Computed values

According to ωB97M-V//r²SCAN+rVV10, the reaction [C2H3O2]* + MoOF4 → F* + [C2H3O2]MoOF3 at a full inhibitor layer of acetic acid (bound by AcOH + OH* → C2H3O2* + H2O; 3.4 per nm²) on non-crystalline SiO2 with 4.1 surface OH groups per square nanometer (A = 1.45 nm² per cell) (remark: not checked against measurements; from a constrained structure, not a true saddle; one patch of a glass that a learned potential made; the slab has a lower form) has an ETS − E(separated reactants) of -0.42 eV and an activation energy Ea referenced to the adsorbed state of 0.68 eV.